Calculated properties

formula & symmetry & system & theory & remark & result \\
\hline
monoclinic La$_{2}$PdGe$_{2}$ (lanthanum palladium germanide) & C2/m, No. 12 & (010)-oriented surface, 4.4 Å film & PET-OMAD-S (machine-learned potential) & - & surface formation energy 1.03 J/m² \\
Co$_{3}$PtNi$_{2}$ intermetallic & - & (001) thin film, about 10 Å thick, with Ru for the outermost Co & HSE06 & doubtful: the run may have ended in a false, metastable or unconverged electronic or spin state & work function 4.78 eV \\
orthorhombic Ti$_{5}$Sb (titanium antimonide) & Cmmm, No. 65 & - & r2SCAN+SOC & - & density of states within about 0.2 eV of the Fermi energy 1.073 states/eV per atom \\
Zr4FeNi & I422 & Cu substituting for Fe, 1 in 4 & HISS & - & density of states within about 0.4 eV of the Fermi energy 0.661 states/eV per atom \\